Simulation summary

A neutral vacancy on the vanadium sublattice (v_V) in TaVO4 in C2/m, no. 12 (36-atom supercell) was studied in GGA-PBEsol (remark: doubtful: it relaxed to a cell whose proportions differ from the given one's by over 8%), where its net spin magnetisation per cell equals 7 μ_B and its max. atomic spin moment ms equals 1.151 μ_B.
An Ir-for-Se substitution (IrSe) (site 3 of 3) in zirconium triselenide in P21/m, no. 11 (site fraction 1/24) was studied in HSE03, where its net spin magnetisation per cell equals 1 μ_B and its max. atomic spin moment ms equals 0.869 μ_B.
Within vdW-DF-cx, a neutral In-on-P antisite (site 1 of 4) in InAl3P4 in R3m (32-atom cell) (remark: doubtful) is found to have a net spin magnetisation per cell of 0.001 μ_B.
A neutral As vacancy (next to 1 B) in Ga2B4As3Sb3 in P3m1 (36-atom cell) was studied in GGA-PBEsol (remark: doubtful), where its net spin magnetisation per cell equals 1 μ_B.
An Ag-for-Pb substitution (AgPb) in lead hafnate in R3c, no. 161 (site fraction 1/6) was studied in vdW-DF-cx, where its net spin magnetisation per cell equals 0.997 μ_B and its max. atomic spin moment ms equals 0.173 μ_B.
A F-for-O substitution (FO) in PtKO6I in P312, no. 149 (site fraction 1/18) was studied in GGA-PBEsol, where its net spin magnetisation per cell equals 1 μ_B and its max. atomic spin moment ms equals 0.189 μ_B.
Within DFT-LDA, Sb substituting for Se (next to 1 In) in YInSe3 in P3m1 (1 in 27) is found to have a net spin magnetisation per cell of 1.063 μ_B and a max. atomic spin moment ms of 0.615 μ_B.
Within GGA-PBEsol, a neutral vacancy on the Al sublattice (VAl) in AlFeF6 in R-3, no. 148 (32-atom supercell) is found to have a net spin magnetisation per cell of 17 μ_B and a max. atomic spin moment ms of 4.076 μ_B.
Within r²SCAN, the neutral Ag self-interstitial (Ag_i) in AuAgFr2Cl6 in I4/mmm, no. 139 (30-atom supercell) (remark: doubtful) is found to have a net spin magnetisation per cell of 1 μ_B and a max. atomic spin moment ms of 0.297 μ_B.
A neutral O interstitial in Ba2ScFeO6 in Fm-3m (40-atom cell) was studied in r²SCAN (remark: not the ground state), where its net spin magnetisation per cell equals 12 μ_B and its max. atomic spin moment ms equals 2.420 μ_B.
A Zn-for-Li substitution (ZnLi) in ferroelectric LN (site fraction 1/8) was studied in GGA-PBEsol (remark: doubtful), where its net spin magnetisation per cell equals 0.151 μ_B and its max. atomic spin moment ms equals 0.020 μ_B.
A neutral vacancy on the In sublattice (VIn) (site 6 of 7) in GaIn7Te2Se6 in P3m1, no. 156 (48-atom supercell) was studied in rVV10 (remark: doubtful), where its net spin magnetisation per cell equals 0.333 μ_B and its max. atomic spin moment ms equals 0.025 μ_B.
A neutral Cu interstitial (Cu_i) in LaBSiO5 in P31, no. 144 (24-atom supercell) was studied in r2SCAN+D3(BJ), where its net spin magnetisation per cell equals 1 μ_B.
A Fe-for-Mg substitution (FeMg) (4-fold site) in majindeite (Mo3Mg2O8) (site fraction 1/4) was studied in r2SCAN+rVV10, where its net spin magnetisation per cell equals 4.004 μ_B.
Within r2SCAN+D3(BJ), a neutral vacancy on the Ag sublattice (VAg) in AgCsO in I4/mmm, no. 139 (36-atom supercell) is found to have a net spin magnetisation per cell of 1 μ_B and a max. atomic spin moment ms of 0.240 μ_B.
Se substituting for S in HgFeC4N4S4 in I-4 (1 in 8) was studied in HISS (remark: doubtful: it relaxed to a cell whose proportions differ from the given one's by over 8%), where its net spin magnetisation per cell equals 8 μ_B and its max. atomic spin moment ms equals 3.499 μ_B.
Within r2SCAN+D3(BJ)-ATM, Sr substituting for Ca (site 1 of 2) in Ca2RuAgO6 in R3 (1 in 14) is found to have a net spin magnetisation per cell of 7 μ_B and a max. atomic spin moment ms of 1.320 μ_B.
The neutral Se self-interstitial (Se_i) in MnCa5Se6 in C2/m, no. 12 (36-atom supercell) was studied in EV93, where its net spin magnetisation per cell equals 15 μ_B and its max. atomic spin moment ms equals 4.410 μ_B.
Within GGA-PBEsol, a Fe-for-Mo substitution (FeMo) (next to 5 S and 1 Te) in Mo2W2S7Te in Pm, no. 6 (site fraction 1/4) is found to have a net spin magnetisation per cell of 2 μ_B and a max. atomic spin moment ms of 1.995 μ_B.
A Hg-for-Li substitution (Hg_Li) in VLiN2 in I-42d, no. 122 (site fraction 1/8) was studied in SCAN+rVV10 (remark: doubtful: the moment doesn't fit the electron count, so bands are partly filled on this k-mesh), where its net spin magnetisation per cell equals 0.778 μ_B and its max. atomic spin moment ms equals 0.186 μ_B.
Within r²SCAN, In substituting for Zn (site 3 of 3) in MgCd4Zn3S8 in P3m1 (16.7% In) (remark: doubtful: the moment doesn't fit the electron count, so bands are partly filled on this k-mesh) is found to have a net spin magnetisation per cell of 0.714 μ_B and a max. atomic spin moment ms of 0.195 μ_B.
Within r2SCAN+rVV10, a neutral Mo-on-Te antisite (MoTe) in ordered MoS1.5Te0.5 in C2/m, no. 12 (24-atom supercell) is found to have a net spin magnetisation per cell of 2 μ_B and a max. atomic spin moment ms of 2.008 μ_B.
Within GGA-PBEsol, a Ru-for-Ta substitution (RuTa) (6-fold site) in LiSrHTa2O7 in Ama2, no. 40 (25% Ru doping) (remark: doubtful: the moment doesn't fit the electron count, so bands are partly filled on this k-mesh) is found to have a net spin magnetisation per cell of 2.875 μ_B and a max. atomic spin moment ms of 1.491 μ_B.
An As-for-S substitution (AsS) in ZnBe3S2Se2 in Cmm2, no. 35 (site fraction 1/8) was studied in r2SCAN+rVV10, where its net spin magnetisation per cell equals 1 μ_B and its max. atomic spin moment ms equals 0.254 μ_B.
Pb substituting for V in ZnV2O4 in I41/amd (1 in 8) was studied in optPBE-vdW (remark: doubtful: the cells may be in different spin or electronic states, so their differences needn't come from the stated change), where its net spin magnetisation per cell equals 3.64 μ_B.
Within rVV10, Sb substituting for Te (site 4 of 4) in TaV3Te8 in P-6m2 (1 in 24) (remark: doubtful) is found to have a net spin magnetisation per cell of 9.014 μ_B.
A neutral vacancy on the F sublattice (VF) (site 1 of 2) in lithium hexafluorostannate in P42/mnm, no. 136 (36-atom supercell) was studied in BLYP, where its net spin magnetisation per cell equals 1 μ_B and its max. atomic spin moment ms equals 0.479 μ_B.
A Cr-for-Si substitution (CrSi) in rutile-type silicon dioxide (site fraction 1/16) was studied in PBEsol+SOC, where its net spin magnetisation per cell equals 1.999 μ_B, its max. atomic spin moment ms equals 1.913 μ_B and its largest single-atom μ_orb (magnitude) equals 0.035 μ_B.
Within r²SCAN, a neutral vacancy on the B sublattice (VB) in CuB2SnO6 in P-1, no. 2 (30-atom supercell) is found to have a net spin magnetisation per cell of 2 μ_B and a max. atomic spin moment ms of 0.924 μ_B.
A Sn-for-As substitution (SnAs) in MgCaAsO4F in C2/c, no. 15 (site fraction 1/4) was studied in r²SCAN, where its net spin magnetisation per cell equals 1 μ_B and its max. atomic spin moment ms equals 0.463 μ_B.
Within r²SCAN, a Bi-for-Te substitution (BiTe) in ordered PbSe0.75Te0.25 in P4/mmm, no. 123 (site fraction 1/4) (remark: doubtful: the moment doesn't fit the electron count, so bands are partly filled on this k-mesh) is found to have a net spin magnetisation per cell of 0.556 μ_B and a max. atomic spin moment ms of 0.121 μ_B.
A Ti-for-Y substitution (TiY) in W2CuYO8 in P2/c, no. 13 (site fraction 1/4) was studied in r²SCAN, where its net spin magnetisation per cell equals 1 μ_B and its max. atomic spin moment ms equals 0.702 μ_B.